r2SCAN gives K migration by the vacancy mechanism in Mo2C (Pbcn) (on Mo's site, paired with a vacancy of Mo, axes a < c < b) a Bader charge of K (at the transition state) of 0.56 e, a magnetic moment of K (at the transition state) of 0 μB, a relaxation volume (at the transition state) of 7.6 Å³, a shortest K-C distance (at the transition state) of 2.36 Å and a shortest K-Mo distance (at the transition state) of 2.77 Å.

r2SCAN predicts that potassium interstitial in amorphous HfAl2O5 (charge state +1, averaged over cells) (remark: a learned potential made the glass) has a Bader charge of K (at the transition state of migration) of 0.76 e, a net spin moment (at the transition state of migration) of 0.0 μB, a distance from K to its nearest atom (at the transition state of migration) of 2.27 Å and a strain energy of the glass (at the transition state of migration) of 2.15 eV.

r2SCAN gives K diffusion via vacancies in tantalum nitride (No. 187) (substitutional on the Ta site, paired with V_Ta) (remark: a structure wasn't relaxed in its final electronic state) a Bader charge of K (in the lowest state) of 0.60 e, a magnetic moment of K (in the lowest state) of 0 μB, a relaxation volume (in the lowest state) of 2.2 Å³, a shortest K-N distance (in the lowest state) of 2.32 Å and a shortest K-Ta distance (in the lowest state) of 2.81 Å.

r2SCAN gives potassium interstitial in amorphous Hf41Si11N48 (seeded in the largest open-volume sites and relaxed, site-averaged) (remark: a learned potential made the glass) a Bader charge of K (at rest) of 0.68 e, a Bader volume of K (at rest) of 15.0 Å³, a magnetic moment of K (at rest) of 0 μB and a distance from K to its nearest atom (at rest) of 2.52 Å.

r2SCAN gives K diffusion via vacancies in tungsten (No. 229) (substitutional on the W site, paired with V_W) a Bader charge of K (at the transition state) of 0.43 e, a magnetic moment of K (at the transition state) of 0 μB, a relaxation volume (at the transition state) of 1.6 Å³ and a shortest K-W distance (at the transition state) of 2.75 Å.

r2SCAN predicts that K on Cu's site in amorphous Cu50Ta50 (mean over sites) (remark: a learned potential made the glass) has a Bader charge of K of 0.48 e, a Bader volume of K of 13.7 Å³, a magnetic moment of K of 0 μB and a distance from K to its nearest atom of 2.58 Å.

r2SCAN predicts that K at the Ti position in TiN (Fm-3m) has a Bader charge of K of 0.59 e, a magnetic moment of K of 0 μB, a relaxation volume of 9.8 Å³ and a shortest K-N distance of 2.31 Å.

r2SCAN predicts that K diffusion via vacancies in molybdenum mononitride (No. 62) (substituting for Mo, with an Mo vacancy partner, cell setting b < c < a) (remark: a structure wasn't relaxed in its final electronic state) has a Bader charge of K (at the transition state) of 0.66 e, a magnetic moment of K (at the transition state) of 0.02 μB, a relaxation volume (at the transition state) of 7.0 Å³, a shortest K-N distance (at the transition state) of 2.31 Å and a shortest K-Mo distance (at the transition state) of 2.60 Å.

r2SCAN gives K diffusion via vacancies in cobalt disilicide (No. 225) (substitutional on the Si site, paired with V_Si) a Bader charge of K (in the lowest state) of 0.68 e, a magnetic moment of K (in the lowest state) of 0 μB, a relaxation volume (in the lowest state) of 6.3 Å³, a shortest K-Si distance (in the lowest state) of 3.09 Å and a shortest K-Co distance (in the lowest state) of 3.19 Å.